Calculations on V3Sn2S6 (R-3) with r²SCAN yield a volumetric mass density of 4.36 g cm⁻³, an energy relative to competing phases of 181 meV atom⁻¹ and a cohesive energy of 4.30 eV/atom.
Calculations on AlZn2Ni (P21/m) with r²SCAN yield a volumetric mass density of 6.60 g cm⁻³, an energy relative to competing phases of 38 meV atom⁻¹, a cohesive energy of 3.12 eV/atom and a D(EF) of 0.26 per eV per atom.
With r²SCAN+rVV10, we obtain for Ru2InSb5 (P21) a volumetric mass density of 7.85 g cm⁻³, an energy relative to competing phases of 54 meV atom⁻¹ and a cohesive energy of 3.97 eV/atom.
With r²SCAN, we obtain for PbNaCs4NS3 (P1) a volumetric mass density of 4.02 g cm⁻³, an energy relative to competing phases of 63 meV atom⁻¹ and a cohesive energy of 3.00 eV/atom.
With r²SCAN, we obtain for W2InYN6 (Pmmm) a volumetric mass density of 7.33 g cm⁻³, an energy relative to competing phases of 262 meV atom⁻¹, a cohesive energy of 5.63 eV/atom and a D(EF) of 0.14 per eV per atom.
With r²SCAN, we obtain for Ga2Au (Fm-3m) a volumetric mass density of 9.84 g cm⁻³, an energy relative to competing phases of -77 meV atom⁻¹, a cohesive energy of 3.24 eV/atom and a D(EF) of 0.28 per eV per atom.
Calculations on Ta2Mg3N4 (P-3m1) with r²SCAN yield a volumetric mass density of 7.85 g cm⁻³, an energy relative to competing phases of 68 meV atom⁻¹, a cohesive energy of 5.61 eV/atom and a D(EF) of 0.24 per eV per atom.
Calculations on Ba3Ru2P4 (Pnma) with r²SCAN yield a volumetric mass density of 5.29 g cm⁻³, an energy relative to competing phases of 201 meV atom⁻¹, a cohesive energy of 4.53 eV/atom and a D(EF) of 0.77 per eV per atom.